DFT results

Compound & Symmetry & Theory & Computed E$_g$ [eV] \\
\hline
La$_2$Cu$_2$Al & C2/c, No. 15 & r2SCAN meta-GGA & 0.00 \\